[r2SCAN meta-GGA] CaWO4 (calcium tungstate) in I4_1/a, no. 88: magnetic moment per atom = 0.00 μB per atom